{"compound": "uncovered (0001) face of ruthenium", "system": "N atom (in C2H6N; bonded to 2 C, and to 2 Ru of the surface) of the adsorbed product of the step SiMe3(NMe2) → SiMe3* + NMe2*, 0.99 nm⁻² coverage", "method": "r2SCAN ΔSCF on r2SCAN+rVV10 geometries", "remark": "not checked against measurements; the product may have lower forms", "shift in nitrogen 1s binding energy, after adding the work function of the surface without adsorbate, from that of N bonded to 2 C and one Si in N,N-dimethyltrimethylsilylamine vapour [eV]": -0.30, "initial-state N 1s binding-energy shift vs. N bound to 2 C and Si in gas-phase (dimethylamino)trimethylsilane, after adding the adsorbate-free substrate's work function [eV]": 2.98, "N 1s binding energy shift due to final-state screening (reference: nitrogen attached to 2 C and one Si in an isolated SiMe3(NMe2) molecule, after addition of the work function of the surface without adsorbate) [eV]": -3.28}
{"compound": "a free-standing (101) film of 8 cation layers cut from polar orthorhombic (Pca21) HfO2", "system": "polar axis c, with 3 HCl taken up on each face per 36 Å² cell, faces named by its polarization as cut", "method": "r2SCAN+rVV10", "remark": "not checked against measurements; the film left that phase as it relaxed, and what it became depends on the search", "average bond length in cation layer 1 from the positive polar surface [Å]": 2.231, "average bond length in cation layer 2 from the positive polar surface [Å]": 2.106, "average bond length in cation layer 3 from the positive polar surface [Å]": 2.096, "average bond length in cation layer 4 from the positive polar surface [Å]": 2.098, "average bond length in cation layer 5 from the positive polar surface [Å]": 2.096, "average bond length in cation layer 6 from the positive polar surface [Å]": 2.090}
{"compound": "amorphous InGaZnO4", "system": "Zn atom (bonded to 5 O at 1.92 to 2.49 Å), defect-free, quenched sample 3", "method": "DFT-r2SCAN", "remark": "such values missed their lab check; a learned potential made the glass", "nuclear quadrupole coupling constant C_Q of ⁶⁷Zn [MHz]": -14.0, "EFG asymmetry parameter η": 0.85}
{"compound": "monoclinic Ga2O3", "system": "gallium vacancy, Ga site surrounded by 4 O atoms averaging 1.84 Å away, m_tot(q = +1) = 2 μB, m_tot(q = 0) = 1 μB", "method": "DFT-r2SCAN", "remark": "the same atoms are lower as another defect; one charge is never the lowest (negative U); the spin is unsure; the host also self-traps holes; such energies were too low in their lab check", "vertical absorption energy for exciting a valence band electron to the defect at charge +1 [eV]": 1.84}
{"compound": "α-cristobalite SiO2(101) with 4.9 Q³ silanols/nm²", "system": "O atom (in C4H10AlO4; bonded to H and O) of the adsorbed product of the step O-AlMe(OiPr)* + O3 → O-AlMe(OCMe2-OOOH)* (earlier: AlMe2(OiPr) monomer binds at O-H and loses Me as CH4), 0.61 nm⁻² coverage", "method": "HSE06 ΔSCF on r2SCAN+rVV10 geometries", "remark": "its lab check passed, but had no case like this; the product may have lower forms; less sure, as electrons probably drifted into a level that the hole pulls down", "O 1s core-electron binding energy (CEBE) from the adsorbate-free substrate's vacuum level on a scale anchored to one measured line [eV]": 539.30, "XPS chemical shift of O 1s from the substrate component [eV]": 1.34}
{"compound": "aqueous conversion of [Cd(NO3)(OH)(H2O)4] (distorted octahedral, singlet, ligand bound by 1 O) to [Cd(NO3)(OH)(H2O)3] (octahedral, singlet, ligand bound by 2 O)", "system": "balanced by liquid water; ligand, in any protonation state: nitrate", "method": "ωB97M-V/SMD//B3LYP-D4 with no outer waters", "remark": "not checked against measurements", "ΔG°(25 °C) [kJ mol⁻¹]": -16.7}
{"compound": "sulfur–strontium neutral-atom pair in isolation", "system": "lowest state found, impact parameter b = 0, vs. Ecm", "method": "scalar-relativistic PBE0", "remark": "not checked against measurements", "minimum interatomic separation R_min in a collision at 1000 eV [Å]": 0.529, "minimum interatomic separation R_min in a collision at 3000 eV [Å]": 0.3537}
{"compound": "Gd-doped wurtzite AlN with Gd on 16.7% of cation sites", "system": "(0001) film, +2% epitaxial strain, one Al40Gd8N48 SQS supercell, single-domain state", "method": "DFT (LDA)", "remark": "not checked against measurements", "elastic stiffness C11 [GPa]": 286, "elastic stiffness C12 [GPa]": 120, "elastic stiffness C13 [GPa]": 115, "elastic stiffness C33 [GPa]": 255, "elastic stiffness C44 [GPa]": 98}